amorphous form of InGaZnO4, Ga atom (bonded to 6 O; to 5 O without the defect; 3.61 Å from the defect) at an O vacancy (charge 0; the missing O was bonded to 3 In and 1 Zn; nearest metals In at 1.5 Å, In at 2.0 Å, In at 2.4 Å, Zn at 2.5 Å and Zn at 3.1 Å) by LAK on r²SCAN geometries (remark: such values missed their lab check; a learned potential made the glass) → nuclear quadrupole coupling constant C_Q of ⁷¹Ga -23.4 MHz